Calculated properties

[strained cells' stresses (r2SCAN+rVV10)] wurtzite MgSe [P63mc]: longitudinal elastic constant cl (input to AMSET) = 73 GPa
[r2SCAN+rVV10] Sc₂RuAl₃ [P6₃/mmc]: volume = 17.1 Å3/atom
[r2SCAN] Ta₄GaSi [I422]: net magnetization = 0.00 μB per atom
[Slack's formula on r2SCAN's elastic constants] Li₃ScBr₆ [C2]: lattice thermal conductivity estimated with the Slack equation at 300 K = 1.2 W/(m·K)